First-principles data

With ωB97M-V/SMD//B3LYP-D4 with no outer waters, we obtain for the aqueous conversion of [Mn(H3SiO4)2(H2O)4] (octahedral, sextet, ligand bound by 2 O, protonated at O ×6) to [Mn(H3SiO4)2(H2O)2] (tetrahedral, sextet, ligand bound by 2 O, protonated at O ×6) (balanced by liquid water; ligand, in any protonation state: silicate) (remark: not checked against measurements) a standard Gibbs energy difference (products − reactants) at 25 °C of 13.8 kJ mol⁻¹.
With HSE06 on r2SCAN+rVV10 geometries, we obtain for a free-standing HfO$_2$ slab (parent phase: polar orthorhombic Pca21, orientation: (001), cation layers: 6) (polar c axis, 2 H$_2$O adsorbed on each surface per 26 Å² cell, surfaces labeled by the as-cut polarization) (remark: not checked against measurements; the film left that phase as it relaxed, and what it became depends on the search) a surface excess energy per unit area relative to the parent crystal and gaseous H$_2$O at 0 K, averaged over both sides of -0.150 J/m2 and an energy with respect to the bulk monoclinic (P21/c) phase and isolated H$_2$O at 0 K of 31.6 meV per cation.
Calculations on a surface Ga atom (bonded to 3 N, and to F of the adsorbate; 0.1 Å below the adsorbate-free surface's top heavy atom) beside intact adsorbed BF3 on bare GaN(10-10) (coverage 1.01 per nm²) with HSE06 ΔSCF on r2SCAN+rVV10 geometries (remark: its lab check passed, but had no case like this; partly dissociated, with a bond stretched by over 18%; its calibration, in a metal, may not carry over) yield a BE(Ga 2p3/2) relative to E$_{vac}$ of the surface prior to adsorption (single-line experimental calibration) of 1122.04 eV.
Calculations on the band of the bend of OH bonded to Si (the highest in wavenumber of 3 such; one mode per cell) at the reacting site before the step Sn-O-H* + HfCl4 → Sn-O-HfCl3* + HCl (earlier: SnCl4 binds at O-H and loses Cl as HCl, then H2O replaces the grafted group's Cl with OH, releasing HCl (three times)) on α-cristobalite SiO$_2$(101) surface with 4.9 single silanol groups per nm² (slab model with a cell area of 1.6 nm²) with r2SCAN+rVV10 (remark: not checked against measurements) yield an out-of-plane IR intensity per cell of 23 km/mol.